DFT results

* Zr on Ta's site in amorphous Ta50Si20N30, mean over sites: RPBE on r²SCAN geometries (remark: not checked against measurements; a learned potential made the glass; some hops end in hardly any well; sites were chosen for an easy hop of the host's atom) vacancy exchange barrier with a neighboring Ta vacancy 1.26 eV
* monoclinic HfO2, defect pair of Si substituting for Hf and W substituting for Hf, charge 0, spin 1, about C1 symmetry, nucleus: Si with 4 O at 1.65 to 1.72 Å, part of the defect, 3.65 Å from the atom with the most spin: DD-PBE0 on HSE06 geometries (remark: the isotropic part lacks core polarization) ²⁹Si Fermi contact term -10.4 MHz, ²⁹Si dipolar hyperfine coupling T (A∥ = a_iso + 2T) -0.58 MHz
* HF(ads) on F-precovered Rh(111) with an F areal density of 11.9 × 10^14 cm⁻², surface cell area 1.01 nm²: r²SCAN+rVV10//rev-vdW-DF2 (remark: the same calculation in rev-vdW-DF2 missed its lab check on clean surfaces; an adsorbed state may be short-lived; the slab's lower magnetic state isn't used) surface binding energy of the adsorbate, Eb (negative if bound) -0.82 eV
* H_i near the SiO2/Al0.25Ga0.75N interfaces (polar faces of Al0.25Ga0.75N), 1.5 Å deep in a-SiO2 beyond interface no. 1 (metal-polar Al0.25Ga0.75N(0001)), attached to 1 N at charge state +1, to 1 Al at charge state -1: r²SCAN (remark: one site in one model; the H stays a proton, with its electrons on the stack's own atoms; its depth differs with its charge; the same calculation in HSE06 missed its lab check) spacing of the (q/q−1) and (q+1/q) charge transition levels, U_eff = ε(q/q−1) − ε(q+1/q), at q = 0 -1.86 eV